HSE06 on r2SCAN+rVV10 geometries predicts that layered Al-doped Pca2₁ HfO$_2$, Al on 6.25% of cation sites filling adjacent cation planes ⊥ b in turn, with compensating vacancies on 1.56% of O sites (Hf$_{30}$Al$_2$O$_{63}$ cell at its equilibrium lattice parameters) (remark: not checked against measurements) has a calculated band-gap energy (counting any defect levels) of 5.47 eV.

ωB97M-V/SMD//B3LYP-D4 with no outer waters gives [HfF(OH)$_5$]²⁻(aq) + HF(aq) ⇌ [HfF$_2$(OH)$_4$]²⁻(aq) + H$_2$O (remark: not checked against measurements, and ωB97M-V/SMD's mean absolute error on binding constants is 8.1 log units) a log K$_{eq}$ at 25 °C of 13.4 and a standard molar Gibbs energy of reaction at 25 °C of -76.7 kJ/mol.